Simulation summary

aminated monoclinic HfO2(001), with 3.8 bridging NH2 and 3.8 bridging OH per nm², reaction N-H* + MoCl5 → N-MoCl4* + HCl, 1.06 nm² cell
functional: r²SCAN+rVV10
remark: other bonds change too; the slab has a lower form
interatomic distance across the newly formed Mo–N bond in the relaxed product: 1.70 Å